When an O atom (bonded to 2 H, and to Hf of the surface; donating an H bond to O) of intact adsorbed H2O on amorphous HfO2 with 6.7 OH per nm² (coverage 0.84 per nm²) is calculated with r2SCAN on r2SCAN+rVV10 geometries (remark: one small patch, and a learned potential made the glass), the Bader charge of O (ground state) is -1.30 e, the Bader charge of O (with the core hole, counting its charge) is -0.82 e and the adsorbate's gain of Bader electrons with the core hole (which overstates the charge transfer) is 0.22.
When Si on C's site near the interface of SiO2 on 4H-SiC(11-20) (2.0 Å into the 4H-SiC from interface 2, at a site bonded to 4 Si) is calculated with HISS (remark: one site in one model; the same calculation in HSE06 missed its lab check), the effective correlation energy U (charge 0) is 2.89 eV.
When an O atom (bonded to 1 In, 1 Ga and 1 Zn at 1.87 to 2.04 Å) in amorphous InGaZnO4 of low density (5.24 g/cm³) (defect-free, quenched sample 8) is calculated with LAK on r2SCAN geometries (remark: such values missed their lab check; a learned potential made the glass), the quadrupole coupling C_Q of ¹⁷O is 4.76 MHz.
We ran LAK on r2SCAN geometries on a Ga atom (bonded to 4 O; 3.96 Å from the defect) at an O vacancy holding one H (charge +1; as H on metal; the missing O was bonded to 1 In, 1 Ga and 1 Zn; nearest metals Zn at 1.8 Å, In at 2.2 Å, Ga at 2.7 Å, Zn at 3.3 Å and Zn at 3.7 Å) in amorphous In-Ga-Zn oxide (In:Ga:Zn = 1:3:2) (remark: such values missed their lab check; a learned potential made the glass) and found that its quadrupole coupling C_Q of ⁷¹Ga is -21.9 MHz.
We ran HSE06 on r2SCAN geometries on an O atom (bonded to 1 In and 2 Ga; 2.31 Å from the defect) at an O vacancy holding two H (charge +2; as one H on metal and a hydroxyl; the missing O was bonded to 1 In and 2 Ga; nearest metals Ga at 1.8 Å, Ga at 1.9 Å, In at 2.4 Å, Ga at 3.4 Å and In at 3.8 Å) in a-InGaO (In:Ga = 1:1) (remark: such values missed their lab check; a learned potential made the glass) and found that its quadrupole coupling C_Q of ¹⁷O is 4.55 MHz.
We ran rev-vdW-DF2 on the reaction Hacac* → acac* + H* on Si-terminated PtSi(011) (axes b < a < c) (Hacac: acetylacetone (enol), acac: acetylacetonate) (remark: not checked against measurements) and found that its reaction energy (each species adsorbed separately) is -0.59 eV.
When ring cleavage of surface-bound cyclo[CCCHCHCHCH] to give the open-chain species CCHCHCHCHC* on Rh(111) is calculated with harmonic transition-state theory on RPBE//rev-vdW-DF2 (remark: the barrier may be too low, as DFT didn't follow the whole path), the log10 of the forward rate constant in s⁻¹ (200 °C) is 5.2, the log10 of the forward rate constant in s⁻¹ (300 °C) is 6.6, the log10 of the forward rate constant in s⁻¹ (400 °C) is 7.6 and the log10 of the backward rate constant in s⁻¹ (300 °C) is 6.9.
When WCl5 adsorbed on amorphous SiO₂ with 4.1 OH/nm² (1.45 nm² surface unit cell) is calculated with transition-state theory on rev-vdW-DF2//r2SCAN+rVV10 (remark: not checked against measurements; one patch of a glass that a learned potential made; the slab has a lower form), the Arrhenius activation energy of molecular desorption (250 °C) is 0.91 eV, the log10 of the rate constant of molecular desorption in s⁻¹ (150 °C) is 7.2, the log10 of the rate constant of molecular desorption in s⁻¹ (250 °C) is 9.3, the log10 of the rate constant of molecular desorption in s⁻¹ (350 °C) is 10.7 and the log10 of the rate constant of molecular desorption in s⁻¹ (450 °C) is 11.7.
When the reaction acac* + H2O* → Hacac* + OH* on Ir(211) (Hacac: acetylacetone (enol), acac: acetylacetonate) is calculated with harmonic transition-state theory on RPBE//rev-vdW-DF2, the log10 of the forward rate constant in s⁻¹ (200 °C, per site at unit coverages) is 8.5, the log10 of the forward rate constant in s⁻¹ (300 °C, per site at unit coverages) is 9.1, the log10 of the forward rate constant in s⁻¹ (400 °C, per site at unit coverages) is 9.5 and the log10 of the backward rate constant in s⁻¹ (300 °C, per site at unit coverages) is 11.1.
When a Zn atom (bonded to 4 O; 3.59 Å from the defect) at interstitial H (charge +1; as a hydroxyl; nearest metals Zn at 2.5 Å, Zn at 2.5 Å, Zn at 2.6 Å, Zn at 2.6 Å and Zn at 2.6 Å) in a-InZnO (In:Zn = 1:3) is calculated with r2SCAN (remark: such values missed their lab check; a learned potential made the glass; includes a lasting rearrangement of the glass), the quadrupole coupling C_Q of ⁶⁷Zn is 23.7 MHz and the field-gradient asymmetry η is 0.04.
When the gas-phase reaction SeCl₂⁻ → SeCl⁻ + Cl is calculated with ωB97M-V//ωB97X-D3(BJ) (remark: not checked against measurements), the dissociation energy at 0 K is 2.46 eV.
When carbon replacing aluminum in zinc-blende AlP (+1 charge state, 1 × 10²⁰ defects per cm³, excluding phonon scattering by free carriers) is calculated with PBEsol (partly with r2SCAN force constants) + T-matrix and Boltzmann transport (remark: the same calculation in r2SCAN missed its lab check on dopants that give free carriers; the defect's scattering is probably a little low), the mean phonon-defect scattering rate (1 THz) is 0.076 ns⁻¹, the mean phonon-defect scattering rate (1.5 THz) is 0.52 ns⁻¹, the mean phonon-defect scattering rate (2 THz) is 2.4 ns⁻¹, the mean phonon-defect scattering rate (3 THz) is 34 ns⁻¹, the mean phonon-defect scattering rate (4 THz) is 100 ns⁻¹ and the mean phonon-defect scattering rate (6 THz) is 140 ns⁻¹.
When the reaction Ru(tmm)(CO)3 → Ru(tmm)(CO)2* + CO* (Ru(tmm)(CO)3 = tricarbonyl(trimethylenemethane)ruthenium) at a full inhibitor layer of acetic acid (bound by AcOH → C2H3O2* + ½ H2; 7.4 per nm²) on clean (110) facet of W (surface cell area 1.48 nm², p = 10 Pa) is calculated with transition-state theory on rev-vdW-DF2//r2SCAN+rVV10 (remark: not checked against measurements; from a constrained structure, not a true saddle; with estimated vibrations), the log10 of the rate constant of the reaction from the adsorbed state in s⁻¹ (250 °C) is -57.3.
We ran r2SCAN-D4//ωB97X-D3(BJ) on e + TiF₃Cl → F + TiF₂Cl+ + 2e (dissociative ionization, gas phase) (remark: not checked against measurements) and found that its thermochemical threshold energy at 0 K is 14.83 eV.
We ran r2SCAN-D4//ωB97X-D3(BJ) on the gas-phase dissociative electron attachment e⁻ + C6H5Br → Ph⁻ + Br (parent molecule: bromobenzene) (remark: not checked against measurements) and found that its thermochemical threshold energy at 0 K is 2.52 eV.
When the reaction cyclo[CH2CHCHCHCHCH]* → C6H6* + H* on Al-terminated Al3Ti(110) is calculated with optB88-vdW//rev-vdW-DF2 (remark: not checked against measurements), the reaction energy (each species adsorbed separately) is -0.38 eV.